Calculated properties

[GGA-PBEsol] RhCo (#166), (112̄0) face, 7.9 Å thin film (remark: doubtful: it includes the strain energy of another functional's geometry): surface energy per unit area = 2.57 J m-2
[MACE-MPA-0 (machine-learned potential)] PtCu₅ (#12), (100) face, 15.7 Å thin film: surface energy per unit area = 1.45 J m-2
[PBE+D3(BJ)] RbLuSe2 (R-3m), (11-20) surface, 8.3 Å film (remark: doubtful: the cell isn't fully relaxed): surface energy per unit area = 0.68 J m-2
[GGA-PBEsol] Ru₂CoAl₃ (#65), (100) face, 8.3 Å thin film: surface energy per unit area = 2.55 J m-2
[MACE-MPA-0+D3(BJ) (machine-learned potential)] half-Heusler yttrium platinum bismuthide, (110) face, 9.5 Å thin film: surface energy per unit area = 1.38 J m-2
[MACE-MPA-0 (machine-learned potential)] TaWN₂ (#44), (100) face, 5.8 Å thin film: surface energy per unit area = 2.15 J m-2
[r2SCAN+rVV10] WMo₃N₂ (#44), (100) face, 8.4 Å thin film (remark: doubtful: it includes the strain energy of another functional's geometry): surface energy per unit area = 2.53 J m-2
[r2SCAN+rVV10] orthorhombic Ag₃Sn, (100) face, 9.6 Å thin film (remark: doubtful: it includes the strain energy of another functional's geometry): surface energy per unit area = 0.91 J m-2
[GGA-PBEsol] L10 NiFe (#123), (110) face, 3.5 Å thin film: surface energy per unit area = 2.68 J m-2
[PET-OMAD-S (machine-learned potential)] half-Heusler YAuSn, (110) face, 7.0 Å thin film: surface energy per unit area = 1.28 J m-2
[PET-OMat-S (machine-learned potential)] MgGeAs2 (Pna21), (010) surface, 8.4 Å film: surface energy per unit area = 0.46 J m-2
[PET-OMat-S (machine-learned potential)] AgCuSn (#139), (001) face, 18.9 Å thin film: surface energy per unit area = 0.46 J m-2
[GGA-PBEsol] PtS (P42/mmc), (101) surface, 9.2 Å film (remark: doubtful: it includes the strain energy of another functional's geometry): surface energy per unit area = 0.98 J m-2
[revPBE+D3(BJ)] delafossite CuInO2 (R-3m), (10-10) surface, 4.8 Å film (remark: doubtful: it includes the strain energy of another functional's geometry): surface energy per unit area = 1.63 J m-2
[PBE+D3] LaAgO₂ (#166), (112̄0) face, 3.8 Å thin film (remark: doubtful: it includes the strain energy of another functional's geometry): surface energy per unit area = 0.88 J m-2
[PET-MAD-S 1.6 (machine-learned potential)] TiNiGe (#62), (100) face, 9.2 Å thin film: surface energy per unit area = 2.40 J m-2
[GGA-PBE] Zr₄C₃N (#166), (112̄0) face, 8.3 Å thin film: surface energy per unit area = 3.08 J m-2
[GGA-PBEsol] NiO (nickel monoxide) (#131), (101) face, 7.3 Å thin film: surface energy per unit area = 1.22 J m-2
[EAM (force field)] Au₂Ag (#164), (112̄0) face, 4.3 Å thin film: surface energy per unit area = 1.14 J m-2
[MACE-MPA-0+D3(BJ) (machine-learned potential)] Ta2As3P (Cm), (010) surface, 8.3 Å film: surface energy per unit area = 2.19 J m-2
[DFT-LDA] beta-tin (#141), (110) face, 8.4 Å thin film: surface energy per unit area = 0.72 J m-2 [lab value: Sn (I41/amd): mean surface energy = 0.68 J/m² (solid at melting point)]
[PET-OMat-S (machine-learned potential)] alpha-magnesium metal, (0001) face, 10.3 Å thin film: surface energy per unit area = 0.52 J m-2 [lab value: Mg (P63/mmc): mean surface energy = 0.79 J/m²]
[DFT-LDA] zincblende boron phosphide, (110) face, 6.4 Å thin film (remark: doubtful: it includes the strain energy of another functional's geometry): surface energy per unit area = 2.34 J m-2
[PET-OMat-S (machine-learned potential)] Rh2O3(II)-type indium sesquioxide, (100) face, 15.9 Å thin film: surface energy per unit area = 1.00 J m-2